Simulation summary

Crystal & Symmetry & Theory & Unscreened Drude plasma energy [eV] & Minimum unscreened ħω_p over polarizations [eV] & Lowest plasmon excitation energy [eV] & Solar absorptance α_s (opaque) [%] & T_lum (film thickness 10 nm) [%] & Energy width ΔE of the hyperbolic window [eV] \\
\hline
Zr2MoGa & P4/mmm & DFT-r2SCAN & 4.14 & 3.31 & 18.05 & 44 & 17 & 0.00 \\
Sc2AuGe & P21/m & DFT-r2SCAN & 3.30 & 2.13 & 13.86 & 48 & 27 & 0.00 \\